DFT results

* ZnMnSn2O6 (No. 146): r2SCAN+U and HSE06 elastic tensor component C11 298 GPa, elastic tensor component C12 150 GPa, elastic tensor component C13 97.9 GPa, elastic tensor component C33 209 GPa, elastic tensor component C44 35.2 GPa, elastic tensor component C14 14.8 GPa